Calculations on a Si dangling bond (backed by one Ge, one O and one Si) near the interface of HfO2/SiO2 on Si0.75Ge0.25(001) strained to Si (0.6 Å into the Si0.75Ge0.25 from interface 1, the upper (001) face of Si0.75Ge0.25 against SiO2, total charge 0, reaction: Si-H → H in one of that atom's back bonds) with RPBE (remark: one path at one site in one model; the end is hardly a minimum; the same calculation in HSE06 missed its lab check) yield an Ea,rev of 0.01 eV and a total-energy change from initial to final state of 1.99 eV.
With DFT-r2SCAN, we obtain for a Ge_N center in wurtzite gallium nitride in P6₃mc, No. 186 (total magnetic moment 0 μB for q = +5 and 1 μB for q = +4, metastable configuration at q = +5) (remark: it has rearranged away from the named sites; the same atoms are lower as another defect; one charge is never the lowest (negative U); an unsure charge correction; one charge would lose its carrier to a band; such values missed their lab check) a ΔE_rel at q = +5, initial geometry q = +4 of 0.53 eV, a Huang–Rhys factor on the q = +5 potential energy surface, starting from the q = +4 structure of 17, an effective phonon frequency ħΩ for charge state +5 in the +5/+4 configuration coordinate diagram of 25 meV, a ΔE_rel at q = +4, initial geometry q = +5 of 0.61 eV, a Huang–Rhys factor on the q = +4 potential energy surface, starting from the q = +5 structure of 18 and an effective phonon frequency ħΩ for charge state +4 in the +5/+4 configuration coordinate diagram of 28 meV.
Calculations on one H2O molecule in SiBCN (amorphous, 8 at% H, model formula Si₂₈B₂₄N₅₄C₈H₁₀) (at the bottleneck of one simulation cell, in a ring of 3 Si, 4 B, 1 C and 6 N atoms, centered 1.63 Å from the nearest atom of the unperturbed glass, shortest contact H–N 1.64 Å) with PBE0-D3(BJ) on r2SCAN+rVV10 geometries (remark: not checked against measurements; the glass is a bond-switching model; for the intact gas, which may also react with the glass) yield a permeation activation energy EP (maximum along the most favorable pathway through the glass, measured from the free gas) of 0.80 eV and a diffusion barrier (highest point on the lowest-barrier path through the glass, relative to the lowest-energy site) of 1.58 eV.
With rev-vdW-DF2, we obtain for adsorbed CH₂CNH on the Ni-terminated (100) surface of δ-Ni₂Si (axis convention b < a < c) (remark: this method missed its lab check) an adsorption energy ΔE_ads (exothermic negative) of -2.05 eV and a ΔEf (vs. CH₄(g), NH₃(g), H₂(g)) of 2.26 eV.
Calculations on the gas-phase reaction Al(CH3CH(CH2)CH3)Cl2 → Al(CH3)Cl2 + CH3CHCH2 with r2SCAN-D4//PBE0-D3(BJ) (remark: the same calculation in ωB97M-V missed its lab check on main-group barriers) yield a ΔH‡ at 298 K for one step of 126.5 kJ/mol.
Calculations on a Zn atom (bonded to 4 O; 3.81 Å from the defect) at an O vacancy (charge 0; the missing O was bonded to 1 In, 2 Ga and 1 Zn; nearest metals Ga at 1.5 Å, In at 1.9 Å, Zn at 2.0 Å, Ga at 2.4 Å and In at 3.2 Å) in amorphous 2:1:3 indium-gallium-zinc oxide with DFT-r2SCAN (remark: such values missed their lab check; a learned potential made the glass; the sign means little, as η is near 1) yield a ⁶⁷Zn quadrupolar coupling constant C_Q of -14.2 MHz and an asymmetry parameter η of the electric field gradient tensor of 0.90.
With ωB97X-D3(BJ), we obtain for the initial complex of NbBr₅ with Al(CH₃)₃ on the gas-phase ligand-exchange pathway to Nb(CH₃)Br₄ + Al(CH₃)₂Br (calculated as a singlet) an aluminum–bromine distance for the bond that the reaction forms of 2.75 Å and a Mayer bond order of the Al–Br bond formed in the reaction of 0.25.
With DFT-r2SCAN, we obtain for interstitial H (charge -1) in amorphous 1:1:2 indium-gallium-zinc oxide (remark: not checked against measurements; a learned potential made the glass; without the cell's charged background, about 0.2 eV higher per unit of positive charge; with the core hole its sign may differ; some sites include a lasting rearrangement of the glass; most sites probably have a lower form) a site-averaged initial-state chemical shift of the O 1s binding energy (mean for neighbouring O atoms up to 4 Å from the defect, relative to their own defect-free values, 21 defect sites) of -0.09 eV, an initial-state chemical shift of the O 1s binding energy (average for neighbouring O atoms up to 4 Å from the defect, relative to their own defect-free values, lower end of the range over 21 sites) of -0.24 eV and an initial-state O 1s core-level shift (CLS) in binding energy, averaged over O within a 4 Å radius of the defect versus the same atoms in the pristine host, highest among 21 defect sites of 0.10 eV.
With transition-state theory on r2SCAN+rVV10, we obtain for the reaction HfCp(NMe2)3 → C11H22HfN3* + H* (by C-H scission; HfCp(NMe2)3 = (cyclopentadienyl)tris(dimethylamido)hafnium) at a full inhibitor layer of acetic acid (bound by AcOH → C2H3O2* + ½ H2; 6.7 per nm²), less one molecule per cell, on Cu(111) (clean surface) (1.48 nm² supercell, gas pressure 10 Pa) (remark: not checked against measurements; a product has no bond to the surface, and might desorb; an unconfirmed saddle; assumes that the H is carried off; with estimated vibrations) a log₁₀ of the net reaction rate per surface site (s⁻¹) at 150 °C, side reactions ignored of -6.9, a log₁₀ of the net reaction rate per surface site (s⁻¹) at 250 °C, side reactions ignored of -6.1 and a log₁₀ of the net reaction rate per surface site (s⁻¹) at 350 °C, side reactions ignored of -5.5.
With ωB97X-D3(BJ), we obtain for gaseous YH2(OH) (name: dihydrido(hydroxo)yttrium) a q_Hirshfeld(Y) of 0.85 e, a Hirshfeld charge on each terminal H atom bonded to the central Y of -0.28 e and a sum of Hirshfeld atomic charges over the OH ligand of -0.29 e.
With r2SCAN-D4/SMD//B3LYP-D4, we obtain for neutral Si–Sn bond hydrolysis in SiH₂(OH)–SnH₃ (SiGeSn cluster model) in water (neat H₂O, direct path not via an adduct, 3 added explicit H₂O) (remark: this method missed its lab check) a Gibbs energy of activation at 25 °C taken as the largest increase from the reactants or any preceding minimum of 43.6 kJ/mol and a log10(k_Eyring/s⁻¹) per bond at 25 °C in pure water of 5.1.
With r2SCAN ΔSCF on r2SCAN+rVV10 geometries, we obtain for a Si atom (in H3OSi; bonded to 2 H and O, and to O of the surface) of the adsorbed product of the step O-SiH3* + H2O → O-SiH2(OH)* + H2 (earlier: SiH3(NiPr2) binds at O-H and loses NiPr2 as HNiPr2) on amorphous InGaZnO4 with 6.9 OH per nm² (coverage 0.86 per nm²) (remark: not checked against measurements; one small patch, and a learned potential made the glass; the surface is metastable, as it has a lower form; the product may have lower forms) a chemical shift of the silicon 2p3/2 binding energy relative to silicon bound to 3 H and N in SiH₃(NiPr₂) vapour of -0.18 eV, an initial-state part of the Si 2p3/2 shift (relative to Si bonded to 3 H and N in gaseous SiH3(NiPr2)) of 0.61 eV and a final-state (screening) part of the Si 2p3/2 shift (relative to Si bonded to 3 H and N in gaseous SiH3(NiPr2)) of -0.79 eV.
Calculations on a Bi_In center in zinc-blende indium phosphide (charge q = 0, n_def = 1×10²⁰ cm⁻³) with r2SCAN + T-matrix and Boltzmann transport (remark: this method missed its lab check) yield a κL (300 K, defect mass perturbation only) of 28.8 W/mK and a κL (300 K, defect IFC perturbation only) of 22.7 W/mK.
Calculations on the aqueous equilibrium [Ru(H2O)6]³⁺ + H2NSO3⁻ ⇌ [Ru(H2NSO3)(H2O)5]²⁺ + H2O (ligand, in any protonation state: sulfamate) with LC-ωPBE-D3(BJ)/SMD//B3LYP-D4 with no outer waters (remark: the same calculation in ωB97M-V/SMD missed its lab check; the method's mean absolute error on like measurements is 8.8 log units) yield a common logarithm of the equilibrium binding constant at 25 °C of 10.5.
With r2SCAN on r2SCAN+rVV10 geometries, we obtain for the reaction P-O + HCl → P-Cl + H-O of one molecule with one P-O bond in Si₃₂P₄O₇₄ model of phosphosilicate glass with one phosphorus atom per eight silicon atoms (at one 1.58 Å bond between the attacked P (bonded to 4 O) and the leaving O (bonded to 1 P and 1 Si, bond angle 137°), selected for its low transition state) (remark: not checked against measurements; the glass is a bond-switching model) an initial-state energy (molecule next to the bond) referenced to the free gas and the bare glass of 0.02 eV.
With HSE06 on r2SCAN geometries, we obtain for an O atom (bonded to 3 In and 1 Ga; 2.50 Å from the defect) at an O vacancy holding two H (charge 0; as two H on metals; the missing O was bonded to 3 In; nearest metals In at 2.0 Å, In at 2.2 Å, In at 2.3 Å, Ga at 3.0 Å and Zn at 3.1 Å) in amorphous 4:2:3 indium-gallium-zinc oxide (remark: such values missed their lab check; a learned potential made the glass) a ¹⁷O C_Q of -3.02 MHz.